Calculated properties

MgNi2 [No. 194] / DFT-r2SCAN / density: 6.11 g/cm³ / energy above competing phases: -63 meV/atom / cohesive energy: 3.84 eV/atom / states at Fermi level: 1.05 per eV per atom
V2Fe4ZnGe [No. 123] / DFT-r2SCAN / density: 8.00 g/cm³ / energy above competing phases: 148 meV/atom / cohesive energy: 4.19 eV/atom / states at Fermi level: 0.36 per eV per atom
Rb2LiYF6 [No. 225] / DFT-r2SCAN / density: 4.08 g/cm³ / cohesive energy: 4.85 eV/atom
Sr3(OH)2F4 [No. 139] / r2SCAN+rVV10 / density: 4.38 g/cm³ / cohesive energy: 5.03 eV/atom
VRe5B3 [C222] / DFT-r2SCAN / density: 16.58 g/cm³ / energy above competing phases: 27 meV/atom / cohesive energy: 7.14 eV/atom / states at Fermi level: 0.43 per eV per atom
NaTl4O2I [No. 15] / r2SCAN+rVV10 / density: 7.85 g/cm³ / energy above competing phases: 53 meV/atom / cohesive energy: 3.04 eV/atom
SrPa2O6 [No. 164] / DFT-r2SCAN / density: 8.50 g/cm³ / energy above competing phases: -100 meV/atom / cohesive energy: 7.35 eV/atom
NiTi3Te6 [P-31c] / DFT-r2SCAN / density: 6.53 g/cm³ / energy above competing phases: 63 meV/atom / cohesive energy: 3.93 eV/atom / states at Fermi level: 0.46 per eV per atom
MnCrF6 [No. 2] / r2SCAN+U+rVV10 / density: 4.00 g/cm³
Mn2SiO4 [No. 121] / r2SCAN+U / density: 3.52 g/cm³ [experiment: Mn2SiO4 (tephroite, Pnma): density 4.11 g/cm³]
Cs2NiCoO4 [No. 82] / r2SCAN+U / density: 5.24 g/cm³ / energy above competing phases: 86 meV/atom
RbNaFe2O4 [Ama2] / DFT-PBE / density: 3.65 g/cm³ / energy above competing phases: 52 meV/atom / cohesive energy: 4.49 eV/atom
CsAlCl4 [No. 62] / r2SCAN+rVV10 / density: 2.69 g/cm³ / energy above competing phases: -51 meV/atom / cohesive energy: 3.77 eV/atom
CoPtI6 [C2] / r2SCAN+U+rVV10 / density: 6.18 g/cm³
ZrMnPd2 [No. 225] / DFT-r2SCAN / density: 8.80 g/cm³ / energy above competing phases: 48 meV/atom / cohesive energy: 4.85 eV/atom / states at Fermi level: 0.68 per eV per atom
MnFeAs2 [No. 12] / DFT-r2SCAN / density: 6.74 g/cm³ / energy above competing phases: 46 meV/atom / cohesive energy: 3.64 eV/atom / states at Fermi level: 0.59 per eV per atom
CsFeSnS3 [No. 69] / r2SCAN+rVV10 / density: 4.12 g/cm³ / energy above competing phases: 45 meV/atom / cohesive energy: 3.93 eV/atom
LaMnO3 [No. 74] / DFT-r2SCAN / density: 6.71 g/cm³ / cohesive energy: 6.14 eV/atom / states at Fermi level: 0.11 per eV per atom [experiment: LaMnO3 (perovskite, Pnma): cohesive energy 6.084 eV per atom; LaMnO3 (pseudocubic distorted perovskite, Pnma): density 6.89 g/cm³ (calculated from crystal structure)]
Rb3AlF6 [No. 225] / DFT-PBE / density: 3.58 g/cm³ / energy above competing phases: 6 meV/atom / cohesive energy: 4.40 eV/atom
CoAlBO4 [I-4] / r2SCAN+U / density: 3.74 g/cm³ / energy above competing phases: 50 meV/atom
CdCl2-type NiBr2 / r2SCAN+rVV10 / density: 4.77 g/cm³ / cohesive energy: 3.30 eV/atom [experiment: density 5.1 g/cm³, cohesive energy 2.96 eV per atom (heats of formation)]
Ta7Co4B7Te2 [No. 8] / r2SCAN+rVV10 / density: 11.61 g/cm³ / energy above competing phases: 110 meV/atom / states at Fermi level: 0.41 per eV per atom
Cs2NaTiBr6 [No. 225] / r2SCAN+rVV10 / density: 4.21 g/cm³ / energy above competing phases: 0 meV/atom / cohesive energy: 3.46 eV/atom
elpasolite Rb2KCuF6 / DFT-r2SCAN / density: 3.84 g/cm³ / energy above competing phases: -36 meV/atom / cohesive energy: 3.73 eV/atom